With GGA-PBEsol, we obtain for SnRbCsCl6 in F-43m a ΔHf of -1.6 eV atom⁻¹.

With rev-vdW-DF2, we obtain for orthorhombic germanium monosulfide in Pnma a ΔHf of -0.4 eV atom⁻¹. In experiments on it, the formation enthalpy is -69 kJ/mol (orthorhombic).